## BiN₃Y₄ (P6₃/mmc)
r2SCAN results
states at Fermi level with spin-orbit coupling: 0.28 per eV per atom

## CoO₆Sr₂Tc (P1̄)
r²SCAN+U results
remark: Some of its fitted couplings may be false, so none of these values can be relied on
Curie Weiss temperature: -135 K

## MnPtSb₂Ti₂ (R3m)
r2SCAN results
volume: 19.2 Å³ per atom

## KTP-type NaO₅PTi
r2SCAN results
energy above hull: 18 meV/atom
cohesive energy: 5.71 eV/atom
density: 2.89 g/cm³